| Formula | Space group | Method | ρ_calc [g/cm^3] | Energy above the lowest-energy combination of other phases [meV/atom] | E_coh per atom [eV per atom] |
|---|---|---|---|---|---|
| ZrHf2N4 | Pnma, orthorhombic | r2SCAN+rVV10 | 9.85 | -4 | 7.44 |